Computed values

formula & space group & method & result \\
\hline
monoclinic Ca$_{2}$Ag$_{3}$Zn$_{2}$ & C2/m & r2SCAN & nearest neighbours (Ag–Zn) 2.69 Å; nearest neighbours (Ca–Zn) 3.00 Å \\
tetragonal ordered VW$_{0.8}$Mo$_{0.2}$ & P4/mmm & r2SCAN & plasma frequency 7.11 eV; rms Fermi velocity 5.77 ×10⁵ m/s; resistivity times mean free path 6.56 ×10⁻¹⁶ Ω m²; lowest plasma frequency 6.36 eV; highest plasma frequency 7.46 eV; resistivity times mean free path along best axis 5.92 ×10⁻¹⁶ Ω m² \\
hexagonal MgAuAl & P$\bar{6}$2m & r2SCAN & interband ε2 (3 eV) 9.1; interband ε2 (5 eV) 3.7 \\
hexagonal SrFe$_{2}$Rh$_{3}$ & P6/mmm & r2SCAN & nearest neighbours (Fe–Rh) 2.51 Å; nearest neighbours (Sr–Fe) 3.21 Å \\
Cs3As2F9 & P-3m1 & r2SCAN & field gradient Vzz (As) -14.2 ×10²¹ V/m²; field gradient's asymmetry (As) 0.00; quadrupole coupling size (As) 107 MHz; highest NQR line (As) 53.3 MHz \\
monoclinic FeCo$_{2}$Pd$_{6}$ & C2/m & r2SCAN & elastic constant (C44) 96.2 GPa; elastic constant (C55) 63.1 GPa; elastic constant (C66) 76.2 GPa; elastic constant (C15) 30.5 GPa; elastic constant (C25) 9.3 GPa; elastic constant (C35) -33.0 GPa \\
orthorhombic C$_{12}$H$_{8}$Cl$_{2}$CoN$_{4}$ & Fdd2 & r2SCAN+rVV10 shifted to the HSE06 gap & onset of direct absorption at 1 per μm 3.58 eV; calculated onset above band gap 0.25 eV; onset of direct absorption at 10 per μm 5.40 eV; direct absorption at 589 nm 0.00 per μm; efficiency of an ideal solar cell 0.5 μm thick by direct absorption 0.9 % \\
tetragonal Zr$_{3}$Zn$_{2}$ & P4$_{2}$/mnm & r2SCAN & net moment 0.33 μB/atom \\